Simulation summary

## RhCoZnGa in F-43m, neutral Ga vacancy, 32-atom cell, from the pure elements
DFT-PBEsol results
remark: doubtful
ΔEf: 3.50 eV

## Ga₂Hf₅N₃ in R3̄m, #166, neutral Ga vacancy, 40-site supercell, all Δμ = 0 relative to the elemental phases
r2SCAN+SOC results
remark: doubtful: it includes the strain energy of another functional's geometry
ΔEf: 2.95 eV

## Al₃Ca₂Ga₄Zn in P4̄m2, #115, neutral Ga vacancy (site 3 of 3), 30-site supercell, all Δμ = 0 relative to the elemental phases
PET-OMat-S (machine-learned potential) results
ΔEf: 1.32 eV

## Cd₃MgSe₆Zn₂ in P3m1, #156, neutral Zn-on-Cd antisite defect (site 1 of 3), 48-site supercell, all Δμ = 0 relative to the elemental phases
PET-OMat-S (machine-learned potential) results
ΔEf: -0.17 eV

## SbTeI in C2/m, neutral Te-on-Sb antisite, 36-atom cell, from the pure elements
SevenNet-l3i5+D3(BJ) (machine-learned potential) results
ΔEf: 0.61 eV

## Mo₂S₅Te₃W₂ in P3m1, #156, neutral Te vacancy (site 3 of 3), 48-site supercell, all Δμ = 0 relative to the elemental phases
PET-OMat-S (machine-learned potential) results
remark: doubtful: it includes the strain energy of another functional's geometry
ΔEf: 1.77 eV

## Mo₅Ta₃ in Cmmm, #65, neutral Mo-on-Ta antisite defect (site 1 of 2), Mo-rich case, periodic cell with 32 atoms
PET-OMat-S (machine-learned potential) results
ΔEf: -0.14 eV

## LaNO₂Sc₂ in P3̄m1, #164, neutral Sc vacancy, 24-site supercell, all Δμ = 0 relative to the elemental phases
DFT (r2SCAN) results
remark: doubtful
ΔEf: 4.37 eV

## Mg3Pd4Sb in R-3m, neutral Mg vacancy (14-fold site), 32-atom cell, from the pure elements
rVV10 results
remark: doubtful: it includes the strain energy of another functional's geometry
ΔEf: 1.67 eV

## GeIr₂LaP in P4/nmm, #129, neutral Ir vacancy (5-fold site), 30-site supercell, all Δμ = 0 relative to the elemental phases
r2SCAN+SOC results
remark: doubtful: it includes the strain energy of another functional's geometry
ΔEf: 1.34 eV

## Ag₂Pd₉Sn in P4/mmm, #123, neutral He interstitial defect, 24-site supercell, all Δμ = 0 relative to the elemental phases
DFT-PBEsol results
ΔEf: 3.43 eV

## AgAl₆Cu in Fm3̄m, #225, neutral Al vacancy, 32-site supercell, all Δμ = 0 relative to the elemental phases
MS-PBEl results
remark: doubtful: it includes the strain energy of another functional's geometry
ΔEf: 0.39 eV

## AlMg₃Pd₁₂ in P4/mmm, #123, neutral Mg-on-Pd antisite defect (site 5 of 5), 32-site supercell, all Δμ = 0 relative to the elemental phases
PET-OMat-S (machine-learned potential) results
ΔEf: -0.99 eV

## Mg₄N₈Ta₃Ti in R3̄m, #166, neutral Mg vacancy (site 1 of 2), 32-site supercell, all Δμ = 0 relative to the elemental phases
DFT-PBEsol results
ΔEf: 2.09 eV

## BaCuSr₂ in R3m, #160, neutral Sr vacancy (site 2 of 2), 28-site supercell, all Δμ = 0 relative to the elemental phases
hybrid DFT (HSE06) results
remark: doubtful: it includes the strain energy of another functional's geometry
ΔEf: 0.70 eV

## B₃Ir₂ in P6₃/mmc, #194, neutral O interstitial defect, Ir-rich case, periodic cell with 70 atoms
DFT-PBEsol results
remark: doubtful: the cells may differ in a second way, such as a distortion that only some of them made, so their differences needn't come from the stated change
ΔEf: 0.61 eV